## PbGe8Si3 in P3m1
PET-OMAD-S (machine-learned potential) results
shear modulus (Hill average): 35.96 GPa
Young's modulus (Hill average): 90.57 GPa
elastic constant C11: 112.8 GPa
elastic constant C12: 40.30 GPa
elastic constant C13: 29.94 GPa
elastic constant C33: 138.9 GPa

## sellaite (MgF2)
DFT (PBEsol) results
shear modulus (Hill average): 51.94 GPa
Young's modulus (Hill average): 133.1 GPa
elastic constant C11: 137.3 GPa
elastic constant C12: 91.68 GPa
elastic constant C13: 64.43 GPa
experiment: shear modulus 54.66 GPa (tetragonal), Young's modulus 117 GPa (tetragonal, ceramic), C11 138 GPa (single crystal), C12 89.5 GPa (sellaite, single crystal), C13 62.9 GPa (sellaite, single crystal)

## Fe5Ru in No. 12
MACE-MPA-0 (machine-learned potential) results
shear modulus (Hill average): 83.22 GPa
Young's modulus (Hill average): 217.1 GPa
Poisson's ratio (Hill average): 0.304
longitudinal speed of sound in a polycrystal: 5.877 km/s
transverse speed of sound in a polycrystal: 3.116 km/s
elastic Debye temperature: 449.4 K

## Sc3B4 in Immm
PET-OMAD-S (machine-learned potential) results
shear modulus (Hill average): 101.7 GPa
Young's modulus (Hill average): 242.1 GPa
Poisson's ratio (Hill average): 0.190
longitudinal speed of sound in a polycrystal: 8.582 km/s
transverse speed of sound in a polycrystal: 5.309 km/s
elastic Debye temperature: 767.6 K

## Sc2Ru3Ir in R-3m
SevenNet-l3i5 (machine-learned potential) results
shear modulus (Hill average): 40.76 GPa
Young's modulus (Hill average): 114.2 GPa
elastic constant C11: 262.7 GPa
elastic constant C12: 158.8 GPa
elastic constant C13: 150.0 GPa
elastic constant C33: 276.7 GPa

## MgTiTeO6 in No. 149
DFT (PBEsol) results
shear modulus (Hill average): 61.09 GPa
Young's modulus (Hill average): 157.1 GPa
elastic constant C11: 269.5 GPa
elastic constant C12: 126.7 GPa
elastic constant C13: 58.71 GPa

## NbIrPb in No. 216
DFT-LDA results
shear modulus (Hill average): 60.32 GPa
Young's modulus (Hill average): 163.3 GPa
elastic constant C11: 266.6 GPa
elastic constant C12: 144.9 GPa
elastic constant C44: 59.95 GPa

## SnGeSi4 in No. 119
PET-OMat-S (machine-learned potential) results
shear modulus (Hill average): 45.57 GPa
Young's modulus (Hill average): 112.3 GPa
elastic constant C11: 137.3 GPa
elastic constant C12: 25.86 GPa
elastic constant C13: 47.60 GPa
elastic constant C33: 112.6 GPa

## NbMo5 in P4/mmm
PET-MAD-S 1.6 (machine-learned potential) results
shear modulus (Hill average): 89.75 GPa
Young's modulus (Hill average): 228.6 GPa
elastic constant C11: 306.2 GPa
elastic constant C12: 100.7 GPa
elastic constant C13: 98.97 GPa
elastic constant C33: 305.6 GPa

## Nb2InB2 in No. 65
PET-MAD-S 1.6 (machine-learned potential) results
shear modulus (Hill average): 52.60 GPa
Young's modulus (Hill average): 138.7 GPa
Poisson's ratio (Hill average): 0.319
longitudinal speed of sound in a polycrystal: 5.028 km/s
transverse speed of sound in a polycrystal: 2.594 km/s
elastic Debye temperature: 361.5 K

## K2SnWO6 in No. 225
DFT (PBEsol) results
shear modulus (Hill average): 105.7 GPa
Young's modulus (Hill average): 263.1 GPa
elastic constant C11: 353.1 GPa
elastic constant C12: 80.54 GPa
elastic constant C44: 89.16 GPa

## NbAuIn2 in No. 123
MACE-MPA-0 (machine-learned potential) results
shear modulus (Hill average): 41.45 GPa
Young's modulus (Hill average): 110.8 GPa
elastic constant C11: 137.5 GPa
elastic constant C12: 81.63 GPa
elastic constant C13: 107.2 GPa
elastic constant C33: 174.9 GPa